First-principles data

Crystal	System	Method	Remark	Result
amorphous phase of In-Ga-Zn-O with 2:1:2 cation stoichiometry	O atom (bonded to 1 In, 1 Ga and 2 Zn; 2.44 Å from the defect) at interstitial H (charge -1; as H on metal; nearest metals Ga at 1.7 Å, Ga at 1.8 Å, In at 2.7 Å, Zn at 3.0 Å and Ga at 3.3 Å)	r2SCAN	not checked against measurements; a learned potential made the glass; usually not the lowest form at this charge; without the cell's charged background, about 0.2 eV higher per unit of positive charge; with the core hole its sign may differ	initial-state O 1s binding energy relative to the average for oxygen in the defect-free film 0.09 eV; initial-state O 1s core-level shift (CLS) from the same atom's binding energy in the pristine structure -0.15 eV
m-HfO2	hafnium–oxygen divacancy (V_Hf–V_O), most stable configuration of each charge state	r2SCAN	the supercell may bias an open shell's anisotropy; not checked against measurements	lowest eigenvalue of the elastic dipole tensor in charge state -3, with the Fermi level at the VBM (positive for lattice expansion) 1.7 eV; second-largest principal value of the elastic dipole tensor P_ij at q = -3 with the Fermi level at the valence band edge (positive sign for expansion) 4.9 eV; elastic dipole tensor, max. principal value (q = -3, E_F at VBM, > 0 for expansion) 16.6 eV
amorphous Si28B6P4O75 (BPSG, 3 B : 2 P : 14 Si)	one HCl molecule, solute at rest in its lowest-energy site in one amorphous cell, centred 3.12 Å from the nearest atom of the solute-free host, minimum solute–host separation r(H–O) = 1.72 Å	r2SCAN+rVV10	the glass is a bond-switching model; for the intact gas, which may also react with the glass	highest harmonic frequency of the guest (host atoms fixed) 2300 cm-1; harmonic vibrational frequency of the guest's 2nd highest mode with the glass atoms frozen 700 cm-1; ω_harm of the guest (3rd highest mode, fixed host) 580 cm-1; 4th highest harmonic vibrational wavenumber of the guest in the rigid glass 130 cm-1; 5th highest harmonic vibrational wavenumber of the guest in the rigid glass 100 cm-1; 6th highest harmonic vibrational wavenumber of the guest in the rigid glass 70 cm-1
single C adatom on clean α-Al2O3(0001)	-	r2SCAN+rVV10	-	shortest adatom–O bond length at the saddle point of the hop with the lowest activation energy 1.74 Å; height above the topmost atom of the clean surface at the saddle point of the lowest-barrier hop 1.29 Å; Bader charge at the saddle point for the most favorable hop -0.35 e; magnitude of the Hirshfeld atomic spin population N↑ − N↓ of the adatom at the easiest hop's saddle point 0.01 Bohr magnetons
the aqueous conversion of [NiCl3(H2O)3] (octahedral, doublet) to [NiCl3(H2O)2] (square pyramidal, quartet)	balanced by liquid water	ωB97M-V/SMD//B3LYP-D4 with no outer waters	not checked against measurements; spin-contaminated	standard Gibbs energy change (ΔG°, 25 °C) 10.8 kJ/mol
N_O in amorphous In-Ga-Zn-O (In:Ga:Zn = 3:2:1)	site: O, original bonds: O–Ga 1.85 Å, O–Ga 1.88 Å, O–In 2.20 Å	HSE06 (relaxed in HSE06)	a learned potential made the glass; not checked against measurements, and a related check on crystals missed; one site in one model	correlation energy U including structural relaxation 0.43 eV
amorphous SiO2 of low density	one HF molecule	transition-state theory on rev-vdW-DF2 on r2SCAN+rVV10 geometries	not checked against measurements; the glass is a bond-switching model; may hold only below about 10^4 Pa; uncertain by an order of magnitude or more; a real film may be far more permeable; in some cells one of the path's saddles is unconfirmed, so the barrier may be too low, or a lower path may be missing	log₁₀[P/(mol m⁻¹ s⁻¹ Pa⁻¹)] for the dilute gas at 25 °C, 5-cell median -12.1
m-ZrO2 (-101) slab in vacuum (P21/c, 7 cation layers)	uncovered surfaces	r2SCAN+rVV10	not checked against measurements	cation interlayer distance d_1,2, counted from the surface and averaged over the two sides of the slab 1.744 Å; cation interlayer distance d_2,3, counted from the surface and averaged over the two sides of the slab 1.840 Å; cation interlayer distance d_3,4, counted from the surface and averaged over the two sides of the slab 1.974 Å
gaseous VCl2⁻	quintet, anion of: vanadium dichloride	ωB97X-D3(BJ)	-	zero-point energy 0.046 eV
non-crystalline InGaZnO4 formed by cooling at 270 kelvin per picosecond	O atom (bonded to 2 Ga and 2 Zn; 3.93 Å from the defect) at an O vacancy (charge +2; the missing O was bonded to 2 In, 1 Ga and 1 Zn; nearest metals In at 2.3 Å, Zn at 2.5 Å, In at 3.0 Å, Ga at 3.3 Å and Ga at 3.4 Å)	HSE06 on r2SCAN geometries	such values missed their lab check; a learned potential made the glass; includes a lasting rearrangement of the glass	¹⁷O quadrupole coupling constant (C_Q) 3.40 MHz
gas-phase reaction e + TiF2(NH3) → NH3⁺ + TiF2 + 2e	-	B2GP-PLYP-D3(BJ)//ωB97X-D3(BJ)	not checked against measurements	E_th (thermochemical, 0 K) 11.26 eV
amorphous In-Ga-Zn oxide (In:Ga:Zn = 3:1:2)	O atom (bonded to 2 In and 1 Ga; 3.14 Å from the defect) at interstitial H (charge -1; as H on metal; nearest metals Zn at 1.6 Å, Zn at 1.7 Å, Ga at 3.1 Å, In at 3.3 Å and In at 3.3 Å)	r2SCAN	such values missed their lab check; a learned potential made the glass; usually not the lowest form at this charge	¹⁷O quadrupole coupling constant (C_Q) 5.21 MHz; EFG tensor asymmetry 0.27
gaseous POI2	name: diiodooxophosphorus	CCSD(T)//ωB97X-D3(BJ)	not checked against measurements	IE_v 8.79 eV; IE_ad 8.15 eV; vertical electron affinity (VEA) 2.94 eV; adiabatic electron affinity 3.78 eV; VDE of the anion 4.01 eV
Co–W pair (neutral atoms, isolated)	lowest electronic state found, relative to the separated-atom limit	scalar-relativistic ωB97M-V	not checked against measurements	V(r = 0.3 Å) 10875.2 eV; V(r = 0.35 Å) 7183.0 eV; V(r = 0.4 Å) 4841.6 eV; V(r = 0.45 Å) 3367.9 eV; V(r = 0.5 Å) 2409.4 eV; V(r = 0.6 Å) 1291.8 eV
the Σ17 (410)[001] symmetric tilt grain boundary in diamond-cubic Si	-	HSE06	not checked against measurements	σ_GB (grain boundary energy) 0.665 J/m^2
the second transition state in the aqueous cleavage of the Si-Si bond of Si(OSiH3)(SiH3)(OH)-SiH3 (a cluster model of silicon with oxygen) by water	3 further explicit waters, in pure water, associative path; at this point: Si-Si breaks	ωB97M-V/SMD//B3LYP-D4	-	Si-Si Wiberg bond order (bond to the leaving group) 0.38; IAO net charge q(Si) of the central atom 1.38 e; leaving-silicon IAO charge -0.15 e